## CaSb2O6 (space group P-31m), on the lattice of PbSb2O6
DFT-PBEsol results
mean NN distance: 2.079 Å
average Ca-site bond length (6 nearest neighbors): 2.519 Å

## rocksalt NaCl, biaxially strained by +1.5% in the (001) plane, cell otherwise fixed
DFT-PBEsol results
mean NN distance: 2.794 Å
minimum distance from Cl to its nearest neighbors: 2.794 Å
distance from chlorine to the furthest atom in its first coordination sphere: 2.836 Å

## rhombohedral NaInO2 (sodium indium oxide) (space group No. 166), biaxially strained by +3.6% in the (0001) plane, cell otherwise fixed
DFT-PBEsol results
mean NN distance: 2.311 Å
minimum distance from O to its nearest neighbors: 2.243 Å
distance from oxygen to the furthest atom in its first coordination sphere: 2.514 Å

## PbTiO3 (space group P4mm), +2.25% biaxial strain in the (001) plane, other dimensions held
DFT-PBEsol results
mean NN distance: 2.008 Å
minimum distance from Ti to its nearest neighbors: 1.756 Å
distance from titanium to the furthest atom in its first coordination sphere: 2.007 Å